Calculated properties

According to DFT-PBE, LiCuAg6O4 (I222) has a mean Cu–neighbor distance (4 nearest neighbors) of 2.114 Å.

According to DFT-PBEsol, MgCdCu<sub>2</sub>O<sub>4</sub> (Pm) has a mean Cu–neighbor distance (4 nearest neighbors) of 1.987 Å.